Computed values

Formula, Space group, Functional, Remark, Result
K4P2O6·4H2O, "Cc, No. 9", hybrid DFT (HSE06), -, calculated minimum direct band gap 6.14 eV; calculated fundamental gap including spin–orbit effects 6.01 eV
Bi1 O3 Zn1, "R3, No. 146", hybrid DFT (HSE06), -, calculated minimum direct band gap 2.25 eV; calculated fundamental gap including spin–orbit effects 1.47 eV; calculated lowest direct bandgap including spin-orbit interaction 2.23 eV
Ba1 Ga2 I4, "C2/m, No. 12", r²SCAN+rVV10, -, calculated minimum direct band gap 2.56 eV; calculated fundamental gap including spin–orbit effects 2.46 eV
CaY2IrO6, P21/c, DFT (r2SCAN), -, calculated minimum direct band gap 0.38 eV
Bi8 La10 O27, "P1, No. 1", DFT (r2SCAN), -, calculated minimum direct band gap 1.64 eV; calculated fundamental gap including spin–orbit effects 1.52 eV
Ca2CoPoO6, P21/c, hybrid DFT (HSE06), -, calculated minimum direct band gap 1.51 eV; calculated fundamental gap including spin–orbit effects 1.54 eV
BaRh2Ge4S6, Pbca, hybrid DFT (HSE06), -, calculated minimum direct band gap 2.06 eV; calculated fundamental gap including spin–orbit effects 2.05 eV
C16H20CuN4O6, "P-1, No. 2", hybrid DFT (HSE06), -, calculated minimum direct band gap 3.53 eV
Cl10 K4 O1 Ru2, "I4/mmm, No. 139", GW (G0W0@r²SCAN), -, calculated minimum direct band gap 2.31 eV; spectral weight of the quasiparticle peak at the VBM 0.69; quasiparticle renormalization factor Z at the CBM 0.69; calculated fundamental gap including spin–orbit effects 2.24 eV; calculated lowest direct bandgap including spin-orbit interaction 2.26 eV
K2Y2NpS6, C2/m, hybrid DFT (HSE06), -, calculated minimum direct band gap 3.07 eV
Fe1 O8 S2, "P1, No. 1", hybrid DFT (HSE06), -, calculated minimum direct band gap 0.47 eV
Br1 K4 O12, "Im-3, No. 204", hybrid DFT (HSE06), -, calculated minimum direct band gap 1.54 eV
Ca1 Mn1 O8 Se2, "R-3, No. 148", hybrid DFT (HSE06), -, calculated minimum direct band gap 4.12 eV
C16H15F3N2S, "P-1, No. 2", r²SCAN+rVV10, -, calculated minimum direct band gap 3.53 eV
Be1 S2 Zn1, "I-42d, No. 122", GW (G0W0@r²SCAN), -, calculated minimum direct band gap 4.72 eV; spectral weight of the quasiparticle peak at the VBM 0.79; quasiparticle renormalization factor Z at the CBM 0.83; calculated fundamental gap including spin–orbit effects 4.71 eV; calculated lowest direct bandgap including spin-orbit interaction 4.71 eV
K3 Pm2 S6 Tb1, "C2/m, No. 12", hybrid DFT (HSE06), 4f levels left out, calculated minimum direct band gap 3.51 eV